First-principles data

r2SCAN with a full core hole run on non-crystalline InGaZnO4, O atom (of a hydroxyl; neighbours Zn at 1.94 Å (which has 4 O), In at 2.09 Å (5 O); H at 0.972 Å; 0.97 Å from the defect) at interstitial H (charge +1; as a hydroxyl; nearest metals In at 2.6 Å, Ga at 2.7 Å, Zn at 2.7 Å, Zn at 2.8 Å and Ga at 3.0 Å), convolved with a 1 eV broadening function, energies calibrated on the observed peak of ZnO (remark: not checked against measurements; a learned potential made the glass) finished: O K-edge XANES peak cross-section (only peak) = 1.06 Mb